Computed values

At the DFT (LDA) level, MgSn$_2$O$_4$ in Imma shows a cell volume per atom of 13.4 A^3/atom.
At the SevenNet-0 (machine-learned potential) level, YAl$_3$N$_4$ in Pm$\bar{3}$m shows a cell volume per atom of 10.8 A^3/atom.
According to DFT (LDA), a two-dimensional crystal of Ga$_4$N$_3$Cl$_3$ (+1% uniaxial strain along the shortest lattice vector) (remark: doubtful) has an electron affinity of 4.58 eV.
At the MACE-MPA-0 (machine-learned potential) level, InGaTe$_2$ in P4/mmm shows an E$_f$ of -0.28 eV per atom.
At the EAM (force field) level, Ni in I4/mmm shows a G$_{VRH}$ of 85.75 GPa, a VRH-averaged elastic modulus E of 221.9 GPa, a Hill-averaged Poisson ratio of 0.294, a v$_L$ (polycrystal) of 5.733 km s⁻¹, a transverse sound velocity v$_t$ of the polycrystalline aggregate of 3.097 km s⁻¹ and an elastic-constant Debye temperature T$_D$ of 464.1 K. When Ni (Fm-3m) is measured, the shear modulus is 76 GPa (electroformed), the Young's modulus is 210 GPa (approximate), the longitudinal speed of sound is 5.81 km/s (298 K), the transverse speed of sound is 3 km/s (approximate) and the Debye temperature is 390 K (295 K). When Ni (fcc, Fm-3m) is measured, the Poisson's ratio is 0.31.
At the DFT-PBE level, Ru4GeV in P-6 shows a mass per unit volume of 9.999 g/cm³, a mean nearest-neighbour (NN) spacing of 2.443 angstrom, a cell parameter a of 6.253 angstrom, a lattice constant c of 7.766 angstrom and an average of the 9 shortest interatomic distances from the V site of 2.501 angstrom.
According to DFT-PBE, ZrSnS$_2$Se$_2$ in P3m1 has a hole eff. mass (directional harmonic avg.) of 0.322 m_e.
At the DFT (LDA) level, Li$_2$NiH$_4$ in I4/mmm (keeping the Li$_2$PdH$_4$ lattice) shows a hole eff. mass (directional harmonic avg.) of 2.510 m_e.